Calculated properties

compound & symmetry & method & K0 [GPa] \\
\hline
cadmium mercury zinc selenide Cd2HgZn2Se5 & R3m & MACE-MPA-0 (machine-learned potential) & 45 \\
strontium tantalum niobium oxide Sr2TaNbO6 & Fm-3m & SevenNet-l3i5 (machine-learned potential) & 170 \\
Rb2GeClI3 & Immm & r2SCAN & 16 \\
potassium lithium antimonide KLi2Sb & Pmmn & MACE-MPA-0 (machine-learned potential) & 18 \\